Calculated properties

When Au3Br3Cs3KRb2 in Cm is calculated with MS-B86bl (remark: doubtful: it includes the strain energy of another functional's geometry), the E_form is -0.99 eV atom⁻¹.